With r2SCAN with spin–orbit coupling, we obtain for Sc₂GeS₄ (Pnma) an intrinsic Seebeck coefficient at 900 K with DOS scattering of 408 μV/K.
Calculations on CsTmSiS₄ (P2₁2₁2₁) (for T = 300 K) with r2SCAN+rVV10 yield a force from third-order IFCs as % of that from second-order IFCs at classical thermal displacements of 17, a 4ph percentage of the scattering rate of heat-carrying modes of 11 and a coherences' conductivity κC as a percentage of total lattice thermal conductivity of 11.